Calculated properties

Calculations on an Ar interstitial defect (Ar_i) in trigonal Te (P3121) with DD-RSH-CAM yield a distance from the Ar atom to its nearest neighbour, Te (charge 0) of 3.11 Å.